RbLuO2 (space group P63/mmc, hexagonal) by PBEsol → theoretical bandgap energy 3.47 eV
TiMo2 (space group P4/nmm, tetragonal) by HSE06 → electronic density of states near the Fermi level (within about 0.2 eV) 0.742 states/eV per atom
Ge3TiO8 (space group Pmmm) by PET-OMat-S (machine-learned potential) → volume per atom 10.0 A^3/atom
NbS2 (space group R-3m), -1% biaxial strain in the (0001) plane by TASK → electronic density of states near the Fermi level (within about 0.2 eV) 0.552 states/eV per atom, ⟨v_F⟩ 4.781 10⁵ m/s
Ga4NP2As (space group Amm2) by GFN1-xTB (tight binding) → volume per atom 20.5 A^3/atom
Sr2CuAl (space group R3m, rhombohedral) by PBEsol → C13 13.17 GPa, C33 22.37 GPa, C44 5.47 GPa, polycrystalline Poisson's ratio ν (Hill average) 0.346, longitudinal wave velocity of the polycrystalline aggregate 2.988 km s⁻¹, transverse sound velocity v_t of the polycrystalline aggregate 1.448 km s⁻¹
YBS3 (space group C2/m) by HSE06 → theoretical minimum direct band gap 2.687 eV
Ba2MgInZn2Ga4 (space group C222) by HSE06 → longitudinal wave velocity of the polycrystalline aggregate 4.113 km s⁻¹, transverse sound velocity v_t of the polycrystalline aggregate 2.573 km s⁻¹, Debye temperature from elastic wave velocities 292.1 K
LuY4 (space group I4/m, tetragonal), constrained to the LaY4 lattice by PBEsol → theoretical bandgap energy 0.00 eV
NbRu5 (space group P-62m, hexagonal) by PET-OMAD-S (machine-learned potential) → enthalpy of formation -0.05 eV per atom
HfNi6Ge (space group P-6m2, hexagonal) by r²SCAN+rVV10 → volume per atom 11.7 A^3/atom
Ca2PtAuP2 (space group P-6m2), +1.5% biaxial strain in the (001) plane by r2SCAN → unit-cell parameter a 4.109 Å, cell length c 8.409 Å, ρ 7.120 g/cm^3, mean nearest-neighbour distance 2.619 Å, distance from platinum to the closest atom in its first coordination shell 2.378 Å, longest Pt–neighbour distance in the first coordination sphere 2.394 Å
Mg6Te5S (space group Pm, monoclinic) by vdW-DF-cx → theoretical bandgap energy 2.13 eV
BaSrCuO2Se (space group I4/mmm), +1.5% biaxial strain in the (001) plane by r2SCAN → electronic density of states near the Fermi level (within about 0.4 eV) 0.358 states/eV per atom, E(ε) − E(0) 5.405 meV per atom, mean in-plane stress (negative in compression) 2.866 GPa
Sc8Zr2ZnHg (space group I4/mmm), +2% uniaxial strain along [110] by PBEsol → softest optical mode frequency at q = 0 (negative if unstable) 59.84 cm-1
Ga2Al4N5P (space group P3m1, trigonal), under biaxial strain of +2.25% in the (11-20) plane by AM05 → electronic density of states near the Fermi level (within about 0.4 eV) 0.073 states/eV per atom